Task: estimate the PBEsol result for the (001) face of Al6Ta [I4/mmm] (film thickness 14.3 Å).
Answer: work function φ 4.4 eV

Q: What does MGGAC give for the (11-20) surface of In6Sn [R-3] (14.0 Å film)?
A: The work function φ is 4.1 eV.

Task: estimate the r2SCAN+SOC result for the (10-10) face of B4W [P6_3/mmc] (film thickness 10.2 Å).
Answer: work function φ 5.4 eV

Task: estimate the r²SCAN result for the (001) face of GePtSr [P2_13] (film thickness 9.9 Å).
Answer: work function φ 3.3 eV

Task: estimate the PBEsol result for the (100) face of Hf2Ni2Sn [P4_2/mnm] (film thickness 7.0 Å).
Answer: work function φ 4.0 eV

Task: estimate the LDA result for the (10-11) surface of Ru2Rh [P-3m1] (9.2 Å film).
Answer: work function φ 5.0 eV

Q: What does optPBE-vdW give for the (110) face of Au2ScSi [Cmcm] (film thickness 11.1 Å)?
A: The work function φ is 4.9 eV.

Task: estimate the MGGAC result for the (110) surface of D03 Ta3W [Fm-3m] (9.2 Å film).
Answer: work function φ 5.0 eV

Task: estimate the r²SCAN result for the (110) face of GaMgNbOs [F-43m] (film thickness 6.6 Å).
Answer: work function φ 4.1 eV

Task: estimate the OFR2 result for a slab cut parallel to the (010) plane of PdZn5 (thickness ≈ 12 Å, Mg substituted for the outermost Zn).
Answer: work function φ 3.5 eV

Q: What does HSEsol give for the (010) face of Au2Ga4Sr3 [C2/m] (film thickness 4.5 Å)?
A: The work function φ is 2.8 eV.

Q: What does r2SCAN+SOC give for the (100) face of La2PdRh2 [Immm] (film thickness 6.9 Å)?
A: The work function φ is 3.1 eV.

Q: What does mBEEF give for the (110) face of Al2La3Mg [P4/mmm] (film thickness 7.9 Å)?
A: The work function φ is 3.2 eV.

Task: estimate the HSE06 result for the (101) face of Co2Rh [P4/nmm] (film thickness 10.0 Å) (remark: doubtful).
Answer: work function φ 4.2 eV

Task: estimate the HSEsol result for the (010) face of Hf5N6Y [C2/m] (film thickness 9.6 Å).
Answer: work function φ 3.2 eV

Task: estimate the r²SCAN result for the (10-11) face of β-NTa2 (film thickness 13.4 Å).
Answer: work function φ 3.6 eV

Q: What does MS1 give for the (10-10) face of Ga3Ir2Mg3Rh [P-62m] (film thickness 18.8 Å)?
A: The work function φ is 4.2 eV.

Q: What does r²SCAN give for the (110) face of Ba2InSr [I-4] (film thickness 10.0 Å)?
A: The work function φ is 2.3 eV.

Q: What does r2SCAN+D3(BJ) give for the (101) face of CaCu2La2O6 [I4/mmm] (film thickness 3.7 Å)?
A: The work function φ is 4.9 eV.

Q: What does r²SCAN give for the (101) face of Ge2W [I4/mmm] (film thickness 15.3 Å)?
A: The work function φ is 4.9 eV.

Q: What does HSE06 give for the (10-10) face of GaLaPd2 [P6_3/mmc] (film thickness 3.8 Å) (remark: doubtful)?
A: The work function φ is 3.2 eV.

Q: What does PBEsol give for the (111) surface of TaH2 [Fm-3m] (5.2 Å film)?
A: The work function φ is 4.4 eV.

Q: What does HSE06 give for the (10-10) face of Ca2Cu4GeSi [P-3m1] (film thickness 10.6 Å)?
A: The work function φ is 3.4 eV.

Q: What does PBEsol give for the (110) face of Au5CuSn4 [I4] (film thickness 17.8 Å)?
A: The work function φ is 4.4 eV.